Relaxed structures from a DFT study of these cases:
- an O vacancy with added H and F near the interface of amorphous Al2O3 on amorphous InGaZnO4
- an O vacancy near the interface of amorphous Al2O3 on amorphous InGaZnO4

They can include metastable forms and reference structures, such as a clean host or a free molecule. Learned potentials proposed many of the starting structures, and made any amorphous part.

A periodic cell (Al52FGa20HIn20O157Zn20, charge +2), relaxed in HSE06:
271
Lattice="11 0 0 0 11 0 0 0 25.6374" pbc="T T T"
O 7.594 9.478 0.206
O 0.256 9.895 0.199
Ga 8.298 3.746 0.329
In 2.559 3.952 0.547
O 5.667 7.178 0.627
Zn 6.95 0.24 0.703
Zn 3.551 0.543 0.696
Ga 5.665 5.295 1.109
O 8.984 5.321 1.073
In 3.554 7.517 1.087
O 1.378 7.707 1.108
In 9.411 9.069 1.069
O 5.819 3.212 1.187
In 10.957 6.117 1.171
O 3.817 5.401 1.304
O 9.079 2.667 1.611
Zn 10.987 2.86 1.624
O 3.332 9.789 1.575
O 0.378 0.928 1.715
O 3.038 2.195 1.653
Zn 1.452 9.655 1.82
O 0.93 4.449 2.17
O 5.786 0.282 2.314
O 9.656 7.522 2.512
O 8.781 10.575 2.456
Ga 5.791 2.099 2.585
O 6.373 5.562 2.865
Zn 8.434 5.8 2.941
Ga 10.351 0.278 3.085
O 4.286 7.691 3.08
Ga 2.837 2.012 3.457
Zn 8.849 2.851 3.529
O 0.392 9.71 3.475
In 4.252 9.865 3.475
O 1.062 6.692 3.676
O 7.162 2.041 3.808
O 4.59 2.659 3.897
Ga 10.749 7.956 3.947
Zn 4.992 4.673 4.003
Ga 1.35 4.856 3.975
O 2.885 0.331 4.124
In 7.367 10.907 4.138
O 9.31 4.548 4.251
Zn 2.877 7.099 4.278
In 6.009 7.331 4.295
O 1.613 2.996 4.355
O 6.016 9.386 4.406
O 10.105 1.447 4.472
O 3.205 5.168 4.579
O 7.895 6.899 4.987
Zn 1.589 10.165 5.036
O 2.955 8.819 5.124
Ga 5.695 2.408 5.519
O 6.176 4.205 5.526
O 8.751 10.066 5.478
Zn 0.137 2.957 5.685
O 10.63 8.113 5.736
O 6.565 0.878 5.937
O 0.86 4.918 5.896
In 8.253 5.009 5.946
O 5.047 6.843 6.122
In 2.786 4.064 6.413
In 9.766 0.537 6.469
In 8.649 8.231 6.548
O 4.134 2.345 6.6
Zn 0.279 6.551 6.73
O 0.813 10.745 6.726
In 3.863 8.307 6.931
O 9.739 2.596 7.028
Zn 2.744 0.95 7.121
O 1.499 2.542 7.194
O 4.148 10.404 7.299
Zn 5.645 5.404 7.372
O 9.385 6.322 7.36
O 1.729 7.713 7.615
In 6.369 10.823 7.667
O 7.435 4.436 7.771
O 7.062 8.824 7.792
Ga 0.822 9.325 7.926
O 4.007 4.516 8.03
O 8.442 0.423 8.132
In 8.092 2.557 8.48
O 6.092 1.886 8.644
Ga 4.428 2.725 8.558
O 10.139 9.081 8.67
In 0.252 3.026 8.816
Zn 8.548 5.523 8.995
O 4.202 8.337 9.026
O 3.345 1.181 9.132
Ga 3.89 10.236 9.192
O 5.939 6.124 9.271
O 1.98 9.788 9.356
O 10.963 1.126 9.609
O 9.431 3.796 9.612
Zn 2.266 7.63 9.577
In 6.302 8.15 9.62
O 5.705 10.382 9.796
O 1.708 3.908 9.98
In 9.374 10.911 9.956
Zn 1.672 0.525 10.157
O 8.335 7.058 10.227
Ga 9.991 7.911 10.152
Ga 4.702 5.301 10.332
O 4.552 3.439 10.373
O 0.505 6.955 10.401
Zn 6.149 1.25 10.543
O 8.099 1.484 10.585
O 3.226 6.439 10.762
Ga 2.892 3.022 11.158
O 9.725 9.373 11.321
In 1.266 5.362 11.557
O 2.203 1.434 11.733
In 9.201 2.858 11.665
Zn 7.537 6.249 11.931
O 3.408 9.37 11.855
O 5.449 5.937 12.013
Ga 4.237 7.522 11.984
O 5.913 8.482 11.966
O 10.956 3.743 12.135
O 5.292 1.22 12.245
O 8.148 4.518 12.421
Zn 5.035 10.334 12.382
O 2.859 4.259 12.491
O 10.163 1.186 12.832
Ga 0.988 1.327 13.089
Ga 9.802 8.905 13.1
O 8.322 7.695 13.259
Ga 2.302 9.143 13.324
Zn 4.372 4.887 13.401
O 0.571 8.284 13.417
O 3.273 7.374 13.526
Ga 5.957 2.054 13.694
O 0.682 5.592 13.665
Ga 6.712 8.428 13.742
O 7.805 2.2 13.85
Al 0.032 4.003 13.868
O 1.531 10.778 13.922
O 5.891 3.858 14.026
Al 7.789 4.042 14.073
O 6.274 10.165 14.079
O 1.042 2.651 14.346
Al 0.712 6.987 14.631
O 9.495 9.923 14.582
In 9.326 1.05 14.785
O 9.532 3.913 14.831
O 3.105 9.242 15.126
O 7.492 5.488 15.169
O 5.793 7.574 15.241
O 4.123 5.712 15.346
Al 3.637 7.519 15.328
O 5.339 1.453 15.375
O 10.267 7.252 15.59
Al 1.939 10.454 15.643
Al 6.212 10.937 15.658
Al 5.807 5.691 15.824
O 1.988 6.783 15.793
O 3.087 3.412 15.866
Al 8.736 6.478 16.004
Al 9.849 8.977 16.037
Al 1.425 2.533 16.101
Al 2.501 5.063 16.125
O 7.851 0.3 16.227
O 2.268 1.002 16.31
O 10.568 1.878 16.411
Al 4.615 2.759 16.404
O 0.739 4.272 16.435
O 8.23 8.196 16.376
O 0.474 9.676 16.39
Al 9.912 3.584 16.639
O 5.745 4.104 16.778
O 5.559 9.761 16.787
Al 6.533 8.215 16.886
O 8.131 2.846 17.127
O 9.038 5.179 17.208
O 3.986 7.696 17.293
Al 7.361 4.391 17.401
O 6.673 6.34 17.438
Al 7.926 1.206 17.735
O 2.733 10.175 17.743
Al 4.214 9.342 17.836
O 4.312 1.94 17.922
O 2.612 5.241 17.899
Al 2.673 1.059 18.139
O 1.554 2.513 18.114
Al 0.994 9.585 18.089
Al 2.764 6.911 18.325
O 10.332 3.489 18.517
Al 1.17 4.298 18.485
O 10.151 9.078 18.545
O 6.517 0.611 18.645
O 1.361 7.944 18.606
O 9.328 0.853 18.745
Al 10.916 1.787 18.698
O 6.747 8.548 18.677
O 0.819 0.158 18.889
O 0.164 5.749 19.003
Al 7.193 6.905 19.125
F 7.622 4.497 19.179
Al 9.537 4.996 19.186
Al 10.649 7.431 19.165
O 8.907 6.745 19.324
Al 5.129 1.568 19.46
O 4.579 9.373 19.633
Al 9.498 10.343 19.63
Al 6.395 10.031 19.749
O 3.35 0.916 19.886
O 3.524 6.751 19.929
O 1.874 4.207 20.281
O 6.012 6.282 20.298
O 0.426 1.884 20.499
O 5.942 2.889 20.482
O 8.005 10.17 20.485
Al 0.967 0.173 20.745
Al 4.87 7.75 20.738
O 5.585 0.395 20.859
O 9.685 4.658 20.943
O 2.104 9.756 20.866
Al 3.787 10.519 20.925
Al 5.916 4.629 21.021
Al 2.871 5.486 20.962
O 10.87 7.587 20.99
O 10.44 10.317 21.093
Al 1.319 3.001 21.446
H 10.178 8.146 21.371
O 6.233 8.73 21.417
O 4.234 4.603 21.716
Al 6.557 1.676 21.843
Al 10.985 5.682 21.803
Al 1.767 8.24 21.835
O 1.683 6.377 21.923
O 3.639 8.191 22.028
Al 7.58 9.614 22.113
O 8.215 2.336 22.251
Al 8.783 4.159 22.397
O 7.117 4.849 22.355
O 2.659 2.426 22.515
O 1 0.417 22.551
O 0.492 4.03 22.611
O 3.879 10.925 22.741
O 9.064 9.007 22.916
Al 10.601 10.25 22.899
O 6.959 0.085 22.989
Al 4.065 3.36 22.989
O 9.737 5.956 23.045
O 5.571 2.438 23.13
Al 2.466 0.821 23.318
O 0.753 8.829 23.252
O 5.026 6.407 23.576
Al 4.168 7.88 23.664
Al 6.571 5.757 23.794
Al 9.248 7.436 23.807
Al 5.342 10.813 23.757
Al 8.69 1.726 23.872
O 9.961 0.507 24.153
O 9.312 3.541 24.153
O 7.565 7.161 24.235
O 5.366 9.108 24.247
Al 0.104 3.907 24.311
O 4.027 3.463 24.731
O 2.812 8.012 24.738
O 2.147 0.511 24.972
Al 5.697 2.64 25.049
Al 1.031 8.372 25.015
O 6.69 4.599 25.142
O 5.19 0.809 25.216
O 7.496 1.962 25.174
O 0.986 5.112 25.208
O 10.264 7.65 25.223
Al 6.554 8.232 25.233
O 0.538 2.535 25.306
Al 0.437 0.722 25.5

A periodic cell (Al52FGa20HIn20O157Zn20, charge +1, net moment 1 μB), relaxed in HSE06:
271
Lattice="11 0 0 0 11 0 0 0 25.6374" pbc="T T T"
O 7.582 9.485 0.222
O 0.269 9.919 0.22
Ga 8.291 3.776 0.332
In 2.564 3.964 0.527
O 5.679 7.195 0.602
Zn 6.948 0.252 0.692
Zn 3.547 0.564 0.692
Ga 5.675 5.317 1.09
O 8.979 5.344 1.09
In 3.572 7.535 1.062
O 1.396 7.723 1.103
In 9.413 9.087 1.052
O 5.848 3.229 1.181
In 10.955 6.148 1.169
O 3.827 5.414 1.287
O 9.073 2.689 1.611
Zn 10.981 2.892 1.628
O 3.341 9.812 1.574
O 0.386 0.965 1.722
O 3.058 2.221 1.652
Zn 1.463 9.657 1.823
O 0.923 4.476 2.181
O 5.802 0.299 2.322
O 9.662 7.547 2.517
O 8.795 10.586 2.461
Ga 5.805 2.117 2.582
O 6.374 5.582 2.858
Zn 8.438 5.822 2.952
Ga 10.364 0.295 3.082
O 4.296 7.71 3.065
Ga 2.845 2.031 3.451
Zn 8.852 2.868 3.528
O 0.406 9.73 3.482
In 4.266 9.883 3.466
O 1.067 6.72 3.686
O 7.167 2.056 3.816
O 4.6 2.675 3.892
Zn 4.998 4.687 3.997
Ga 1.354 4.88 3.973
Ga 10.751 7.981 3.953
O 2.899 0.35 4.118
In 7.376 10.919 4.136
O 9.308 4.561 4.261
Zn 2.886 7.121 4.263
In 6.012 7.344 4.294
O 1.632 3.016 4.363
O 6.024 9.399 4.405
O 10.113 1.463 4.473
O 3.211 5.188 4.57
O 7.896 6.912 4.994
Zn 1.608 10.186 5.034
O 2.969 8.835 5.121
Ga 5.697 2.417 5.519
O 6.176 4.215 5.526
O 8.753 10.077 5.484
Zn 0.13 2.974 5.678
O 10.627 8.124 5.742
O 6.563 0.884 5.939
O 0.86 4.93 5.89
In 8.249 5.019 5.955
O 5.051 6.856 6.123
In 2.786 4.062 6.394
In 9.769 0.55 6.471
O 4.133 2.344 6.595
In 8.65 8.243 6.566
Zn 0.277 6.558 6.729
O 0.817 10.753 6.723
In 3.864 8.316 6.934
O 9.729 2.61 7.022
Zn 2.736 0.96 7.127
O 1.491 2.551 7.187
O 4.141 10.414 7.299
Zn 5.637 5.419 7.384
O 9.386 6.325 7.366
O 1.731 7.717 7.612
In 6.364 10.833 7.673
O 7.427 4.447 7.78
O 7.058 8.831 7.807
Ga 0.82 9.329 7.92
O 3.998 4.519 8.012
O 8.441 0.431 8.129
In 8.085 2.564 8.487
Ga 4.422 2.737 8.56
O 6.085 1.899 8.654
O 10.133 9.075 8.651
In 0.249 3.033 8.815
Zn 8.544 5.527 9.009
O 4.196 8.349 9.029
O 3.333 1.192 9.132
Ga 3.884 10.246 9.193
O 5.924 6.136 9.276
O 1.973 9.793 9.352
O 10.963 1.121 9.583
O 9.431 3.796 9.61
Zn 2.263 7.629 9.578
In 6.295 8.162 9.648
O 5.699 10.401 9.784
O 1.69 3.919 9.988
In 9.37 10.917 9.954
Ga 9.99 7.915 10.148
Zn 1.662 0.521 10.169
O 8.334 7.066 10.228
O 4.534 3.453 10.372
Ga 4.705 5.313 10.359
O 0.501 6.954 10.4
Zn 6.139 1.252 10.565
O 8.093 1.484 10.579
O 3.221 6.448 10.767
Ga 2.874 3.028 11.159
O 9.757 9.386 11.307
In 1.245 5.368 11.585
O 2.187 1.438 11.737
In 9.199 2.847 11.673
O 3.376 9.387 11.875
O 5.443 5.949 12.027
Zn 7.548 6.266 11.971
Ga 4.224 7.54 11.99
O 5.884 8.508 11.952
O 10.945 3.745 12.158
O 5.274 1.233 12.263
O 8.126 4.501 12.377
Zn 4.99 10.351 12.434
O 2.842 4.26 12.492
O 10.157 1.175 12.821
Ga 0.981 1.311 13.103
Ga 9.788 8.922 13.095
O 8.287 7.756 13.204
Zn 4.353 4.887 13.402
Ga 2.275 9.119 13.35
O 3.249 7.373 13.517
O 0.539 8.27 13.451
Ga 5.942 2.045 13.734
O 0.658 5.589 13.687
O 7.791 2.198 13.818
Ga 6.677 8.438 13.764
Al 0.019 3.996 13.902
O 1.518 10.765 13.939
O 5.879 3.861 14.039
Al 7.791 4.048 14.046
O 6.244 10.183 14.098
O 1.019 2.628 14.361
O 9.484 9.949 14.567
Al 0.653 6.97 14.683
In 9.314 1.077 14.788
O 9.505 3.865 14.834
O 7.516 5.551 15.005
O 3.089 9.23 15.148
O 5.722 7.588 15.184
O 4.112 5.686 15.319
Al 3.66 7.504 15.316
O 5.321 1.43 15.409
O 10.181 7.236 15.597
Al 5.832 5.636 15.721
Al 1.915 10.437 15.669
Al 6.208 10.908 15.703
O 1.984 6.776 15.79
O 3.067 3.392 15.87
Al 9.812 8.972 16.007
Al 1.394 2.536 16.124
Al 2.497 5.053 16.118
Al 8.598 6.512 16.082
O 7.844 0.345 16.229
O 2.211 0.992 16.337
O 10.524 1.896 16.446
Al 4.592 2.746 16.436
O 0.714 4.274 16.413
O 8.18 8.273 16.373
O 0.435 9.663 16.406
Al 9.849 3.61 16.666
O 5.731 4.079 16.766
O 5.58 9.72 16.85
Al 6.521 8.106 16.991
O 8.088 2.918 17.174
O 8.988 5.206 17.248
O 6.698 6.301 17.218
O 4.004 7.662 17.31
Al 7.282 4.483 17.514
Al 7.933 1.268 17.725
O 2.721 10.168 17.744
Al 4.185 9.314 17.83
O 2.606 5.218 17.893
O 4.258 1.935 17.956
O 1.535 2.539 18.128
Al 0.972 9.581 18.109
Al 2.621 1.045 18.17
Al 2.76 6.883 18.325
O 10.308 3.509 18.531
Al 1.125 4.329 18.469
O 6.5 0.67 18.605
O 1.407 7.956 18.595
O 10.197 9.078 18.641
Al 10.895 1.81 18.7
O 6.811 8.556 18.734
O 9.312 0.862 18.756
O 0.828 0.186 18.882
O 0.11 5.785 18.859
Al 9.512 5.041 19.192
F 7.617 4.482 19.275
Al 10.741 7.453 19.299
Al 5.079 1.556 19.487
O 8.915 6.812 19.46
O 4.609 9.338 19.634
Al 6.404 10.133 19.614
Al 9.505 10.357 19.653
O 3.337 0.862 19.92
O 3.471 6.734 19.959
Al 7.344 7.39 19.958
O 1.802 4.291 20.316
O 5.981 6.269 20.287
O 0.426 1.906 20.499
O 5.94 2.849 20.491
O 7.978 10.174 20.46
Al 4.825 7.708 20.697
Al 0.956 0.194 20.755
O 5.602 0.34 20.836
O 9.742 4.708 20.945
O 2.041 9.735 20.862
Al 5.96 4.612 20.976
Al 2.881 5.48 21.04
O 0.097 7.463 21.025
Al 3.738 10.418 20.956
O 10.404 10.398 21.123
H 8.646 7.173 21.33
O 6.468 8.45 21.335
Al 1.283 3.037 21.454
O 4.277 4.571 21.693
Al 6.582 1.657 21.839
Al 0.06 5.769 21.827
Al 1.625 8.188 21.791
O 3.721 8.339 21.974
Al 7.613 9.617 22.104
O 1.844 6.338 22.169
O 8.237 2.347 22.268
O 7.151 4.858 22.332
Al 8.848 4.209 22.397
O 2.649 2.46 22.505
O 1.001 0.435 22.559
O 0.46 4.03 22.637
O 3.873 10.961 22.745
O 6.929 0.062 22.948
Al 10.594 10.259 22.906
Al 4.085 3.349 22.971
O 9.05 9.107 23.015
O 5.58 2.408 23.129
O 9.773 5.948 23.087
Al 2.462 0.855 23.312
O 0.742 8.853 23.279
O 5.031 6.44 23.535
Al 4.16 7.911 23.618
Al 6.578 5.779 23.756
Al 9.28 7.477 23.767
Al 5.332 10.84 23.752
Al 8.733 1.779 23.893
O 9.99 0.556 24.189
O 9.316 3.569 24.191
O 7.587 7.173 24.208
O 5.39 9.122 24.196
Al 0.106 3.95 24.332
O 4.044 3.466 24.718
O 2.837 8.061 24.733
O 2.15 0.55 24.972
Al 5.71 2.647 25.04
Al 1.044 8.398 25.011
O 6.688 4.623 25.12
O 5.198 0.815 25.228
O 7.5 1.968 25.168
O 0.998 5.149 25.226
O 10.266 7.67 25.227
Al 6.568 8.243 25.196
O 0.566 2.581 25.329
Al 0.442 0.754 25.503

A periodic cell (Al52FGa20HIn20O157Zn20), relaxed in HSE06:
271
Lattice="11 0 0 0 11 0 0 0 25.6374" pbc="T T T"
O 7.566 9.48 0.248
O 0.268 9.925 0.239
Ga 8.308 3.78 0.333
In 2.569 3.951 0.52
Zn 6.915 0.245 0.656
Zn 3.558 0.543 0.67
O 5.698 7.201 0.652
In 9.41 9.085 1.042
Ga 5.684 5.315 1.095
O 9.003 5.338 1.113
In 10.964 6.15 1.145
In 3.578 7.522 1.065
O 1.397 7.725 1.117
O 5.842 3.213 1.179
O 3.833 5.402 1.294
O 3.072 2.201 1.644
O 9.077 2.686 1.618
Zn 10.982 2.901 1.634
O 3.345 9.806 1.577
O 0.396 0.976 1.737
Zn 1.467 9.648 1.829
O 0.935 4.481 2.176
O 5.798 0.287 2.312
O 9.666 7.551 2.52
O 8.815 10.57 2.485
Ga 5.805 2.102 2.576
O 6.383 5.564 2.871
Zn 8.457 5.819 2.963
Ga 10.378 0.293 3.091
O 4.298 7.7 3.073
Ga 2.85 2.015 3.441
Zn 8.846 2.856 3.53
O 0.42 9.728 3.494
In 4.28 9.875 3.46
O 1.071 6.714 3.703
O 7.165 2.038 3.816
O 4.604 2.663 3.891
Zn 5.005 4.671 4
Ga 1.36 4.872 3.967
Ga 10.756 7.979 3.952
O 2.915 0.341 4.127
In 7.393 10.902 4.136
O 9.311 4.541 4.275
Zn 2.89 7.112 4.268
In 6.02 7.329 4.29
O 1.637 3.003 4.353
O 6.038 9.384 4.397
O 10.114 1.453 4.489
O 3.216 5.175 4.571
O 7.903 6.897 5.001
Zn 1.623 10.175 5.037
O 2.98 8.824 5.128
Ga 5.7 2.394 5.516
O 6.179 4.194 5.536
O 8.756 10.068 5.508
Zn 0.123 2.959 5.667
O 10.63 8.11 5.745
O 6.566 0.864 5.94
O 0.859 4.908 5.883
In 8.247 5.003 5.964
O 5.061 6.835 6.122
In 2.786 4.034 6.38
In 9.776 0.537 6.496
O 4.133 2.32 6.589
In 8.659 8.229 6.58
Zn 0.279 6.537 6.721
O 0.825 10.734 6.724
In 3.873 8.292 6.936
O 9.728 2.599 7.035
Zn 2.739 0.935 7.117
O 1.488 2.531 7.178
O 4.15 10.389 7.298
Zn 5.634 5.396 7.391
O 9.392 6.304 7.37
O 1.734 7.689 7.606
In 6.369 10.814 7.675
O 7.431 4.434 7.792
O 7.056 8.808 7.81
Ga 0.818 9.3 7.91
O 3.989 4.494 8.004
O 8.437 0.418 8.148
In 8.085 2.555 8.511
Ga 4.413 2.716 8.56
O 10.129 9.05 8.634
O 6.08 1.89 8.655
In 0.242 3.017 8.803
Zn 8.556 5.509 9.02
O 4.197 8.325 9.029
O 3.331 1.166 9.113
Ga 3.885 10.219 9.192
O 5.912 6.111 9.279
O 1.972 9.763 9.341
O 10.963 1.09 9.538
O 9.443 3.788 9.628
Zn 2.251 7.594 9.576
In 6.294 8.138 9.652
O 5.7 10.385 9.78
O 1.66 3.9 10.003
In 9.363 10.926 9.986
Zn 1.662 0.503 10.134
Ga 9.982 7.904 10.139
O 8.325 7.053 10.226
O 4.507 3.434 10.373
Ga 4.695 5.292 10.367
O 0.482 6.926 10.389
Zn 6.135 1.237 10.562
O 8.086 1.5 10.582
O 3.211 6.422 10.761
Ga 2.851 3.018 11.176
O 9.743 9.371 11.297
In 1.188 5.331 11.601
O 2.175 1.408 11.707
In 9.206 2.84 11.717
O 5.875 8.486 11.939
O 3.369 9.367 11.851
O 5.43 5.929 12.032
Zn 7.545 6.264 11.983
Ga 4.211 7.516 11.982
O 5.249 1.204 12.246
O 10.949 3.697 12.251
O 8.103 4.495 12.369
Zn 4.978 10.324 12.426
O 2.822 4.249 12.508
O 10.132 1.086 12.773
Ga 0.951 1.253 13.056
Ga 9.776 8.936 13.097
O 8.279 7.765 13.2
Ga 2.272 9.106 13.338
Zn 4.349 4.86 13.413
O 0.522 8.281 13.436
O 3.223 7.364 13.5
O 0.593 5.616 13.645
Ga 5.936 1.999 13.716
O 7.781 2.161 13.762
Ga 6.66 8.424 13.762
O 1.532 10.741 13.929
O 5.87 3.813 14.02
Al 0.072 3.992 14.039
Al 7.763 4.027 14.034
O 6.238 10.175 14.094
O 1.008 2.52 14.331
O 9.475 9.957 14.575
Al 0.631 6.979 14.664
In 9.312 1.09 14.78
O 9.456 3.763 14.817
O 7.513 5.547 14.99
O 5.699 7.561 15.137
O 3.12 9.23 15.127
O 4.104 5.68 15.307
Al 3.662 7.499 15.299
O 5.33 1.413 15.406
O 10.165 7.248 15.591
Al 5.832 5.696 15.719
Al 1.946 10.431 15.669
Al 6.216 10.887 15.708
O 3.081 3.395 15.824
O 1.972 6.783 15.757
Al 9.82 8.985 16.015
Al 1.42 2.531 16.073
O 0.679 4.271 16.075
Al 2.461 5.048 16.065
Al 8.58 6.526 16.088
O 7.842 0.354 16.232
O 2.24 1.001 16.31
Al 4.613 2.769 16.4
O 8.191 8.298 16.404
O 0.447 9.666 16.389
O 10.542 1.884 16.481
Al 9.845 3.595 16.639
O 5.744 4.112 16.74
O 5.613 9.682 16.862
Al 6.591 8.136 17.125
O 8.085 2.901 17.208
O 9.01 5.182 17.193
O 6.732 6.328 17.206
O 3.985 7.65 17.292
Al 7.296 4.48 17.5
O 2.72 10.173 17.682
Al 7.906 1.245 17.755
O 2.539 5.203 17.842
Al 4.176 9.309 17.802
O 4.283 1.973 17.928
Al 2.636 1.072 18.135
O 1.553 2.587 18.055
Al 0.973 9.596 18.097
Al 2.742 6.868 18.305
O 10.364 3.546 18.484
O 6.489 0.64 18.644
Al 10.896 1.809 18.611
Al 1.197 4.296 18.642
O 1.405 7.966 18.579
O 10.21 9.12 18.643
O 0.864 0.22 18.834
O 9.317 0.868 18.752
O 6.826 8.544 18.861
O 0.206 5.768 18.961
Al 9.547 5.075 19.148
F 7.61 4.542 19.252
O 8.987 6.803 19.287
Al 10.736 7.467 19.295
Al 5.105 1.61 19.468
O 4.528 9.388 19.588
Al 9.481 10.371 19.672
Al 6.347 10.098 19.79
O 3.316 0.937 19.88
O 3.514 6.693 19.912
Al 7.527 7.385 20.043
O 0.442 1.938 20.434
O 1.913 4.217 20.35
O 6.059 6.384 20.433
O 5.967 2.914 20.487
O 7.976 10.238 20.508
Al 0.961 0.225 20.72
Al 4.806 7.777 20.694
O 5.542 0.449 20.852
O 9.713 4.754 20.917
O 2.065 9.786 20.861
Al 3.744 10.521 20.91
Al 5.996 4.671 21.013
O 0.081 7.532 21.028
Al 2.907 5.498 21.06
O 10.424 10.42 21.115
O 6.1 8.872 21.396
Al 1.286 2.999 21.485
H 8.21 7.781 21.477
O 4.311 4.62 21.733
Al 6.604 1.676 21.841
Al 0.011 5.82 21.786
Al 1.642 8.208 21.791
O 3.584 8.182 21.993
O 1.773 6.288 22.129
Al 7.633 9.523 22.099
O 8.264 2.368 22.272
Al 8.889 4.218 22.404
O 7.184 4.86 22.372
O 0.998 0.511 22.53
O 2.672 2.474 22.536
O 0.374 3.974 22.614
O 3.865 10.935 22.73
O 6.965 0.077 22.948
Al 10.606 10.297 22.904
Al 4.11 3.37 22.979
O 5.604 2.434 23.132
O 9.776 5.963 23.088
O 9.089 9.196 23.117
Al 2.471 0.849 23.308
O 0.779 8.902 23.284
O 5.063 6.45 23.621
Al 4.147 7.897 23.623
Al 9.291 7.514 23.741
Al 5.356 10.813 23.701
Al 6.616 5.79 23.782
Al 8.723 1.77 23.893
O 10.024 0.6 24.211
O 9.318 3.571 24.23
O 7.603 7.207 24.214
O 5.358 9.118 24.23
Al 0.111 3.944 24.328
O 4.062 3.47 24.727
O 2.832 8.04 24.753
O 2.147 0.532 24.964
Al 5.713 2.627 25.038
Al 1.047 8.411 25.012
O 5.194 0.799 25.191
O 7.498 1.963 25.176
O 6.719 4.646 25.158
O 1.013 5.148 25.208
O 10.283 7.67 25.219
Al 6.552 8.241 25.207
O 0.606 2.597 25.35
Al 0.447 0.765 25.512
